Hf3Mo3C2N4 in No. 156, +1.5% biaxial strain in the (11-20) plane by LDA → density of states within about 0.4 eV of the Fermi level 0.409 states/eV per atom, energy relative to the unstrained cell 9.887 meV/atom, mean in-plane stress, positive in tension 9.763 GPa
ordered Sb2Se0.5S0.5 in No. 164 by PBE+D3 (remark: doubtful) → density of states within about 0.4 eV of the Fermi level 0.438 states/eV per atom